First-principles data

Q: What does r2SCAN give for a neutral vacant Si site (site 3 of 7) in tetragonal SnSi13 (#119) (in the tin-rich limit, using a cell of 28 atoms)?
A: The defect formation energy is 3.5 eV.

Q: What does r²SCAN+rVV10 give for a (110)-oriented orthorhombic Zr5In3 surface (#69) (7.6 Å thick film) (remark: doubtful: it includes the strain energy of another functional's geometry)?
A: The surface energy is 1.6 J/m2.

Task: estimate the vdW-DF3-opt1 result for an Ag atom occupying a Cu lattice site in tetragonal Ir4Cu (#87) (1/8 substitution).
Answer: density of states within about 0.4 eV of the Fermi level 0.958 states/eV per atom

Task: estimate the r2SCAN result for a (101)-oriented tetragonal Y5PtZn4 surface (#123) (3.5 Å thick film).
Answer: density of states within about 0.2 eV of the Fermi level 1.327 states/eV per atom

Task: estimate the r2SCAN result for a (001)-oriented tetragonal CrAl8 surface (#139) (7.8 Å thick film).
Answer: calculated band gap 0.0 eV

Q: What does rVV10 give for monoclinic Sn4SeS3Te4 (#8)?
A: The density of states within about 0.4 eV of the Fermi level is 0.306 states/eV per atom and the energy of mixing from SnSTe and SnSeTe in the P21/m structure is 0.669 meV/atom.

Task: estimate the r²SCAN+SOC result for a Ge atom occupying a Si lattice site (site 6 of 8) in rhombohedral Mo2Co2Ni3Si8 (#160) (1/24 substitution).
Answer: density of states within about 0.4 eV of the Fermi level 0.432 states/eV per atom

Q: What does r²SCAN+SOC give for a (010)-oriented double perovskite Sr2YSbO6 surface (5.9 Å thick film)?
A: The calculated band gap is 2.9 eV.

Task: estimate the Stillinger-Weber (force field) result for Zn3S2Te (P3m1).
Answer: volume 23 Å³/atom

Task: estimate the r²SCAN+D3(BJ) result for Nb2CSSe (P3m1).
Answer: volume 17 Å³/atom

Task: estimate the PET-OMat-S (machine-learned potential) result for a neutral K vacancy in TlSe-type KInS2 (I4/mcm) (32-atom cell, from the pure elements).
Answer: defect formation energy 2.2 eV

Q: What does PBEsol give for a (110)-oriented monoclinic Sr3In4Ge2 surface (#12) (12.9 Å thick film)?
A: The work function is 3.5 eV.

Q: What does r2SCAN give for a Cd atom occupying an Au lattice site (next to 4 Al, 1 Au and 5 Mn) in tetragonal Mn2Au3Al (#99) (1/12 substitution)?
A: The density of states within about 0.4 eV of the Fermi level is 0.332 states/eV per atom, the spin polarisation near the Fermi level is -14.44 %, the net spin moment of the cell is 34.66 μB and the largest spin moment on one atom is 4.286 μB.

Q: What does PBEsol give for a neutral Zn interstitial in ZnSnO3 (R32) (40-atom cell, from the pure elements) (remark: doubtful)?
A: The defect formation energy is 2.6 eV.

Task: estimate the MACE-MPA-0 (machine-learned potential) result for monoclinic Mn2Fe (#15).
Answer: lowest optical phonon at the zone centre (negative if imaginary) 133.5 cm⁻¹

Task: estimate the PBEsol result for a (10-10)-oriented hexagonal Ca2LaGa6 surface (#191) (19.1 Å thick film).
Answer: mean distance to the nearest neighbour 2.728 Å, distance between the film's outermost nuclei 17.18 Å and shortest distance between two atoms 2.445 Å

Q: What does PBEsol give for a (11-20)-oriented trigonal RuRhCoAl surface (#156) (6.8 Å thick film)?
A: The surface energy is 2.5 J/m2.

Task: estimate the HISS result for a (001)-oriented tetragonal ScZrGe surface (#129) (15.0 Å thick film).
Answer: work function 3.1 eV

Task: estimate the PBEsol result for a neutral Zn vacancy (site 2 of 4) in Mg4Zn4S7Se (P3m1) (48-atom cell) (remark: doubtful: the moment doesn't fit the electron count, so bands are partly filled on this k-mesh).
Answer: net spin moment of the cell 1.737 μB and largest spin moment on one atom 0.269 μB

Q: What does PBEsol give for the (100) surface of Fe6Ga2Al (C2/m) (5.9 Å film)?
A: The density of states within about 0.2 eV of the Fermi level is 0.628 states/eV per atom, the spin polarisation near the Fermi level is -36.32 % and the largest spin moment on one atom is 2.878 μB.

Q: What does HSE06 give for monoclinic Be2Mg5ZnS8 (#5)?
A: The mean distance from Zn to its 4 nearest neighbours is 2.362 Å and the mean distance from Mg to its 4 nearest neighbours is 2.440 Å.

Task: estimate the HSE06 result for a (100)-oriented orthorhombic Au5Cu surface (#65) (9.8 Å thick film).
Answer: calculated band gap 0.0 eV

Task: estimate the r2SCAN result for the (110) surface of Co3CuAl2 (P4mm) (3.9 Å film).
Answer: work function 4.5 eV

Q: What does r2SCAN give for a neutral Ti antisite on the Nb site in triclinic Ti2Nb2C3 (#2) (28-atom supercell)?
A: The density of states within about 0.4 eV of the Fermi level is 0.379 states/eV per atom.

Q: What does HSE03 give for the (100) surface of NbRu3 (I4/mmm) (5.8 Å film)?
A: The density of states within about 0.2 eV of the Fermi level is 1.029 states/eV per atom.

Q: What does PBEsol give for orthorhombic Ba2PdO3 (#71)?
A: The energy of formation is -2.0 eV/atom.

Task: estimate the mBEEF result for V2FePt6 (P-62m) (remark: not the ground state; doubtful).
Answer: net moment 0.3 μB/atom

Task: estimate the WC result for Bi substituting for Se (site 2 of 2) in NbSe2 (P63/mmc) (1 in 32) (remark: doubtful: the cells may differ in a second way, such as a distortion that only some of them made, so their differences needn't come from the stated change).
Answer: density of states within about 0.4 eV of the Fermi level 0.627 states/eV per atom

Task: estimate the MS0 result for gold.
Answer: density of states within about 0.4 eV of the Fermi level 0.281 states/eV per atom

Q: What does HSE06 give for a (100)-oriented monoclinic CaAuBiSe3 surface (#11) (15.1 Å thick film)?
A: The electron affinity is 4.1 eV.

Q: What does r²SCAN+rVV10 give for Na substituting for Fe in Fe3Ge (Pm-3m) (1 in 24)?
A: The density of states within about 0.4 eV of the Fermi level is 0.532 states/eV per atom, the spin polarisation near the Fermi level is -9.09 %, the net spin moment of the cell is 60.32 μB and the largest spin moment on one atom is 2.803 μB.

Task: estimate the LDA result for a neutral B vacancy in Al2BAs3 (I-4m2) (30-atom cell, from the pure elements) (remark: doubtful: it includes the strain energy of another functional's geometry).
Answer: defect formation energy 0.9 eV